First-principles data

vdW-DF3-opt2 run on TlBiCl6 [C2/m] finished: ρ = 4.60 g/cc
r2SCAN meta-GGA run on Eu₂BrClF₂ [P4mm, #99] finished: ρ = 6.16 g/cc, energy above the lowest-energy combination of other phases = 6 meV per atom, cohesion energy = 4.84 eV/atom
DFT (PBE) run on Y₂Hf₄W₉Re₃ [P3̄m1, #164] finished: ρ = 15.35 g/cc, energy above the lowest-energy combination of other phases = 20 meV per atom, cohesion energy = 7.54 eV/atom, total density of states (TDOS) at EF = 0.53 per eV per atom
r2SCAN meta-GGA run on 4H-silver [P6₃/mmc, #194] finished: ρ = 10.35 g/cc, energy above the lowest-energy combination of other phases = 3 meV per atom, cohesion energy = 2.87 eV/atom, total density of states (TDOS) at EF = 0.26 per eV per atom [measured: Ag (Fm-3m): cohesive energy = 2.95 eV per atom (0 K); Ag (phase not stated): density = 10.5 g/cm³ (293 K, cubic)]
r2SCAN meta-GGA run on Ti4Cd5N3 [R-3m] finished: ρ = 7.50 g/cc, energy above the lowest-energy combination of other phases = 19 meV per atom, cohesion energy = 4.22 eV/atom, total density of states (TDOS) at EF = 0.40 per eV per atom
r2SCAN meta-GGA run on rock-salt zirconium nitride [Fm3̄m, #225] finished: ρ = 7.25 g/cc, cohesion energy = 7.18 eV/atom, total density of states (TDOS) at EF = 0.325 per eV per atom [measured: density = 7.32 g/cm³ (fcc), cohesive energy = 7.51 eV per atom (cubic, atomization energy from thermochemical data at 298 K)]
DFT (PBE) run on LaPd [Fm3̄m, #225] finished: ρ = 7.35 g/cc, energy above the lowest-energy combination of other phases = 72 meV per atom, cohesion energy = 4.72 eV/atom, total density of states (TDOS) at EF = 0.62 per eV per atom
r2SCAN meta-GGA run on YHgP₃O₉ [P6̄c2, #188] finished: ρ = 3.67 g/cc, energy above the lowest-energy combination of other phases = 43 meV per atom, cohesion energy = 5.37 eV/atom
r2SCAN meta-GGA run on ZrMnP [Pnma, #62] finished: ρ = 6.62 g/cc, energy above the lowest-energy combination of other phases = -58 meV per atom, cohesion energy = 5.20 eV/atom, total density of states (TDOS) at EF = 0.27 per eV per atom
DFT (PBE) run on BaIr₂Sn₂ [P4/nmm, #129] finished: ρ = 10.62 g/cc, cohesion energy = 4.99 eV/atom, total density of states (TDOS) at EF = 0.57 per eV per atom
r2SCAN meta-GGA run on La2Ir3Pt [R-3m] finished: ρ = 15.12 g/cc, energy above the lowest-energy combination of other phases = 10 meV per atom, cohesion energy = 6.69 eV/atom, total density of states (TDOS) at EF = 0.63 per eV per atom
r²SCAN+rVV10 run on W2MoSe6 [Cmcm] finished: ρ = 8.37 g/cc, energy above the lowest-energy combination of other phases = -2 meV per atom, cohesion energy = 5.00 eV/atom